a-In-Ga-O (cation ratio In:Ga = 1:1), Ga atom (with a share of the trapped electrons; neighbours O at 1.87, 1.95 and 1.96 Å; nearest metal In at 3.06 Å; 1.57 Å from the defect) at an O vacancy (charge 0; the missing O was bonded to 3 In and 1 Ga; nearest metals Ga at 1.6 Å, In at 2.1 Å, In at 2.3 Å, In at 2.6 Å and In at 3.2 Å) | r2SCAN (remark: a learned potential made the glass) | gain of s electrons in the atom's sphere (relative to the same atom without the defect): 0.10
4H-SiC (space group P63mc), P on Si's site next to Ti on Si's site, 4H polytype, charge 0, spin 1/2, on the quasi-cubic site of Si and the quasi-cubic site of Si, about C1 symmetry, nucleus: Si with 4 C at 1.84 to 1.89 Å, 3.09 Å from the atom with the most spin | PBEsol on HSE06 geometries | net spin on the atom (in its Voronoi cell): 0.018 electrons
rutile SnO2 (space group P42/mnm), Ca on Sn's site, charge -1, spin 1/2, about Cs symmetry, nucleus: Sn with 6 O at 1.99 to 2.12 Å, 2.12 Å from the atom with the most spin | DD-PBE0 on HSE06 geometries | net spin on the atom (in its Voronoi cell): -0.006 electrons
gaseous RuCpCl, name: chloro(cyclopentadienyl)ruthenium | binary-encounter-Bethe (BEB) theory on G0W0 levels//ωB97X-D3(BJ) (remark: not checked against measurements) | total electron-impact ionization cross section at 10 eV: 0.757 Å² | total electron-impact ionization cross section at 12 eV: 2.19 Å² | total electron-impact ionization cross section at 15 eV: 4.98 Å² | total electron-impact ionization cross section at 20 eV: 9.65 Å² | total electron-impact ionization cross section at 30 eV: 16.1 Å² | total electron-impact ionization cross section at 50 eV: 21.0 Å²
β-Si3N4(0001) at surface densities of 6.0 F nm⁻² and 6.0 NH nm⁻², etch step (*N)SiF3 + HF(g) → *NH + SiF4(g) (HF breaking the last Si-N back bond; once the site has reacted with 2 HF), 1.50 nm² cell | HSE06-D3(BJ)//r2SCAN+rVV10 with a ωB97M-V cluster correction (remark: not checked against measurements) | adsorption energy before reaction (negative if bound): -0.31 eV | reaction energy (from the separated reactants to the separated products): -0.75 eV | reaction energy (from the separated reactants to the adsorbed products, before desorption): -1.01 eV | desorption energy of the gaseous product: 0.26 eV
NH2 on the bare NiO(100) surface, coverage 0.73 per nm², intact | HSE06-D3//r2SCAN+rVV10 (remark: not checked against measurements; no Hubbard U) | adsorption energy (negative if bound): -0.95 eV
pristine Mo(110), ordered monolayer of the phosphonic acid C11H26NO3P (R-PO(OH)2 → RPO3H* + ½ H2, R = 11-aminoundecyl), 3.58 molecules per nm², 1 per cell | BEEF-vdW on rev-vdW-DF2 geometries (remark: this kind of calculation missed its lab check; such changes were mostly too negative) | change in work function on coating: -1.76 eV
polar orthorhombic Hf0.5Zr0.5O2 (space group Pca2_1) with 12.5% of the cations replaced by Ta and 6.25% of the anions replaced by N, stress-free, one quasi-random Hf14Zr14Ta4O60N4 cell, single domain, axis 1 the long one and 3 along the polarization as counted from fluorite | LDA (remark: not checked against measurements) | piezoelectric constant d33: -2.0 pm/V | piezoelectric constant d31: -1.7 pm/V | piezoelectric constant d32: -2.1 pm/V | piezoelectric constant d15: -2.6 pm/V | piezoelectric constant d24: 8.5 pm/V | piezoelectric constant d33,f of a clamped film (along c): -3.34 pm/V
interstitial C close to the interface of a nitrided SiO2 layer on 4H-SiC(11-20), 0.9 Å into the 4H-SiC from interface 2, bonded to 1 O at charge +2, bonded to 1 N + 3 Si at charge -2, Fermi level at the VBM of 4H-SiC, against graphite | HISS (remark: one site in one model; includes a wider rearrangement of the stack; not checked against measurements) | formation energy (charge -2): 11.93 eV
initially bare anatase TiO2(001), after replacing 5.5 O per nm² by 2 F each, removal of one surface atom as TiF4(g), 1.28 nm² cell | RPBE//r2SCAN+rVV10 (remark: not checked against measurements; an upper bound; the starting surface has a lower form) | removal energy (at the easiest site found, with any ligands taken from the surface): 0.88 eV
single layer SiGeSe2 of SnS type (upper: Si and Se, lower: Ge and Se), uniform polarization reversal at fixed lattice, s is the path length over all atoms | r2SCAN+rVV10 (remark: not checked against measurements) | polar displacement of the metals along the armchair axis at s = 2 Å: -0.42 Å | polar displacement of the metals along the armchair axis at s = 2.27 Å: -0.57 Å | polar displacement of the metals along the armchair axis at s = 2.51 Å: -0.68 Å
Ge(111) capped by a monolayer of H, one on each topmost Ge, etch step (*Ge)SiBr3 + Br(g) → *Ge• + SiBr4(g) (Br• breaking the last Si-Ge back bond, from the Si side), 1.25 nm² cell | RPBE//r2SCAN+rVV10 (remark: not checked against measurements; its electronic state is in doubt; without the halogen atom's spin-orbit coupling) | reaction energy (from the separated reactants to the separated products): -1.97 eV | reaction energy (from the separated reactants to the adsorbed products, before desorption): -1.74 eV
the reaction Ru(Me-amd)2(CO)2* → Ru(Me-amd)(CO)2* + Me-amd* on Ru(0001) precovered with 5.0 H per nm², 1.59 nm² cell, Me-amd: N,N'-dimethylacetamidinate | r2SCAN+rVV10//rev-vdW-DF2 (remark: the same calculation in rev-vdW-DF2 missed its lab check on clean surfaces' barriers; the search may have missed a lower arrangement of the layer) | activation barrier from the adsorbed reactant: 0.42 eV | energy of the transition state relative to the gas-phase reactant: -4.91 eV
gas-phase reaction of Ir(CH2CHCH2)(CO)2 with CH3OH giving the oxidative-addition product IrH(CH2CHCH2)(CH3O)(CO)2 | r2SCAN-D4//ωB97X-D3(BJ) (remark: the same calculation in ωB97M-V missed its lab check on transition metals' reaction enthalpies) | reaction enthalpy at 298 K: 5.5 kJ/mol
a 5-atom Ti cluster on Si(111), with one CH3 on each top Si atom, lowest form found, unreacted with the surface | r2SCAN+rVV10 (remark: this method missed its lab check; may include a change of the surface itself; includes a change of depth between the clusters; rests on an intact structure that is metastable against reacting with the surface) | energy to split into adsorbed clusters of 3 and 2 atoms: 3.29 eV
N on O's site with added H near the interface of amorphous SiO2 on amorphous InGaZnO4 (model 2), 6.4 Å into the amorphous InGaZnO4 from interface 1 | HISS (remark: one site in one model; includes a wider rearrangement of the stack; an unsure charge correction; its depth differs with its charge; not checked against measurements) | passivation reaction energy (negative if exothermic) exchanging atoms with H2 molecules (Fermi level at mid-gap of amorphous InGaZnO4): -1.69 eV
Si-N cleavage reaction in silicon nitride wet etching by aqueous HF2⁻ (model cluster Si(NHSiH3)2(NH2)-NHSiH3), 3 further explicit waters, etchant at 1 mol/L, associative path | ωB97M-V/SMD//B3LYP-D4 (remark: this method missed its lab check) | electronic energy of the fourth intermediate relative to the separated reactants (adduct): -74.0 kJ/mol
SiGe (space group F-43m) doped with 7.3×10²⁰ cm⁻³ Be occupying 3.12% of the Si sublattice, ordered alloy, periodic array of neutral dopants, at the undoped r2SCAN lattice, no spin-orbit coupling | r2SCAN (remark: not checked against measurements) | number of free holes per dopant: 2
TS2 for Si–O bond cleavage in SiF3-OSiH3 (SiO2 cluster model) by aqueous OH⁻, 4 further explicit waters, etchant at 1 mol/L, associative path; at this point: Si-O forms | B3LYP-D4/C-PCM | Si-O distance (bond to the leaving group): 1.679 Å | magnitude of the imaginary frequency: 46 cm-1 | Si-O distance (forming bond): 2.505 Å | angle between the forming bond and the bond to the leaving group: 176 degrees
shorted metal/ferroelectric/metal capacitor with a tetragonal PbTiO3 (001) film (space group P4mm) between a SrO-ended SrRuO3(001) bottom contact and an Ir(001) top contact, 17 cation planes thick, ending in TiO2, cubic perovskite SrRuO3 and fcc Ir strained to fit the film, abrupt single-domain model, polarized away from the top interface, reached by spontaneous reversal from the opposite polarity | RPBE on r2SCAN+rVV10 geometries (remark: not checked against measurements; carriers spilled into the film in r2SCAN+rVV10, so barriers and fields reflect a pinned band edge, not the interface) | out-of-plane electric field in the film (negative if it opposes the polarization): -2.0 MV/cm
hexagonal boron nitride, nitrogen-on-boron antisite defect, at the measured lattice, charge +1, spin 1/2, about D3h symmetry, nucleus: B with 3 N at 1.45 Å, 3.63 Å from the atom with the most spin, mean of 6 alike | HSE06 (remark: in a test radical the isotropic part was over 25% off the all-electron value) | isotropic ¹¹B hyperfine coupling a: 0.02 MHz | axial ¹¹B hyperfine coupling b (A∥ = a + 2b): 0.41 MHz
baddeleyite (zirconia), chlorine–vacancy complex (Cl_O–v_O), charge 0, spin 1/2, on the O site with 3 Zr at a mean 2.09 Å and the O site with 3 Zr at a mean 2.09 Å, about C1 symmetry, nucleus: Zr with 6 O at 2.03 to 2.32 Å and 1 Cl at 2.47 Å, 4.59 Å from the atom with the most spin | DD-PBE0 on HSE06 geometries (remark: hardly checked against measurements for such a metal; much of the isotropic part may be the PAW potential's error; the isotropic part is numerically unsure by about 3 MHz; the orbital term is left out, and may be large; the isotropic part lacks core polarization) | isotropic ⁹¹Zr hyperfine coupling a: -5.49 MHz
a-In-Ga-O (cation ratio In:Ga = 1:2), O atom (bonded to 1 In and 2 Ga; 2.91 Å from the defect) at an O vacancy with one H 3.4 Å away (charge +1; as H on metal; the missing O was bonded to 1 In and 3 Ga; the metals nearest to the vacant site are Ga at 1.8 Å, Ga at 2.0 Å, Ga at 2.2 Å, In at 2.7 Å and Ga at 3.3 Å) | LAK on r2SCAN geometries (remark: such values missed their lab check; a learned potential made the glass) | quadrupole coupling C_Q of ¹⁷O: 5.85 MHz
gaseous WO2F2, name: difluorodioxotungsten | G0W0@ωB97X-D3(BJ)//ωB97X-D3(BJ) (remark: not checked against measurements) | binding energy of occupied level 1 (counted from the highest, with levels of like energy grouped): 12.3 eV | binding energy of occupied level 2 (counted from the highest, with levels of like energy grouped): 13.5 eV | binding energy of occupied level 3 (counted from the highest, with levels of like energy grouped): 14.0 eV | binding energy of occupied level 4 (counted from the highest, with levels of like energy grouped): 14.7 eV | binding energy of occupied level 5 (counted from the highest, with levels of like energy grouped): 15.3 eV | binding energy of occupied level 6 (counted from the highest, with levels of like energy grouped): 16.3 eV
an As dangling bond (backed by two Ga and one As) with Se in place of the As near the interface of Al2O3 on As-terminated GaAs(001), 1.2 Å into the GaAs from interface 2, the lower As-terminated (001) face of GaAs against Al2O3 | HSE06 (remark: one site in one model; this method missed its lab check) | isotropic As-75 hyperfine coupling of the atom with the most spin (charge state -1): 525.4 MHz
pristine Ta(110), O atom (in OH; bonded to H, and to 3 Ta of the surface; one of 2 alike) of reacted H2O2 (split into 2 × OH (on Ta)), coverage 0.81 per nm² | r2SCAN ΔSCF on r2SCAN+rVV10 geometries (remark: other products may be lower) | core-level O 1s binding energy (from the Fermi level, calibrated to one measured line): 532.82 eV
Al2O3/4H-SiC(0001), Al atom (bonded to 3 O at 1.81 to 1.91 Å and 1 Al at 2.48 Å; 1.9 Å from the defect's centre; 5.0 Å into the amorphous Al2O3 from the interface at the C face (000-1) of 4H-SiC) at an O vacancy (charge 0; 5.3 Å into the amorphous Al2O3 from the interface at the C face (000-1) of 4H-SiC) in a stack | HSE06 ΔSCF (remark: atoms' shifts narrowly missed their lab check; one small model of the interface; the frozen core made Al's shifts 12% off in test molecules) | core-level Al 2p binding-energy shift (relative to the mean line inside the amorphous Al2O3 without the defect): -0.81 eV
bare tetragonal SrTiO3(001), TiO2-ended, ordered monolayer of the phosphonic acid C8H19O3P (R-PO(OH)2 → RPO3H* + H*, R = octyl, H* on a surface anion), 4.95 molecules per nm², 3 per cell | rev-vdW-DF2 (remark: a proton has passed between the heads, so the equation gives their average form) | number of gauche bonds in the tails: 0 per cell | mean number of bonds to the surface: 1.33 per molecule | mean bond length from the molecule's O to the surface's Ti: 1.99 Å
α-cristobalite SiO2(101) surface with 4.9 single silanol groups/nm², reaction O-SiCl3* + OH → O-SiCl2(OH)* + Cl (ligand's substitution by a radical; following O-H* + SiCl4 → O-SiCl3* + HCl; the grafted Si is bonded to one O of the surface), 1.63 nm² cell | HSE06-D3(BJ)//r2SCAN+rVV10 | theoretical gap of the thin slab with its surface states (before the step): 7.70 eV | highest occupied level of the slab (before the step, relative to vacuum): -9.14 eV | lowest unoccupied level of the slab (before the step, relative to vacuum): -1.44 eV | theoretical gap of the thin slab with its surface states (at the transition state): 3.90 eV | theoretical gap of the thin slab with its surface states (after the step, with any gaseous product gone): 7.64 eV | highest occupied level of the slab (after the step, with any gaseous product gone, relative to vacuum): -9.11 eV
C2 adsorbed on θ-CuAl2(101) (Al/Cu-terminated) | rev-vdW-DF2 (remark: the surface itself rearranges) | shortest bond from adsorbate C to surface Cu: 2.03 Å | shortest bond from adsorbate C to surface Al: 2.01 Å | C-C bond length within the adsorbate: 1.32 Å
monoclinic hafnium oxide (space group P21/c), niobium–scandium complex (Nb_Hf–Sc_Hf), charge 0, atom: O with 1 Nb at 1.88 Å, 1 Sc at 2.16 Å and 1 Hf at 2.19 Å, 1.9 Å from the defect | r2SCAN ΔSCF (remark: such values missed their lab check) | core-level O 1s binding-energy shift (relative to the same site in the perfect crystal): 0.34 eV | core-level O 1s binding-energy shift (relative to the mean over O's sites in the perfect crystal): 0.10 eV | initial-state part of the O 1s shift (relative to the same site in the perfect crystal): 0.68 eV | final-state (screening) part of the O 1s shift (relative to the same site in the perfect crystal): -0.34 eV
a-Ga-Zn-O (cation ratio Ga:Zn = 2:1), O atom (neighbours Ga at 1.81 Å (which has 4 O), Ga at 1.87 Å (4 O), Ga at 1.92 Å (5 O)), defect-free, quenched sample 7 | r2SCAN (remark: not checked against measurements; a learned potential made the glass) | initial-state O 1s binding-energy shift (relative to its element's mean in the defect-free film): -0.15 eV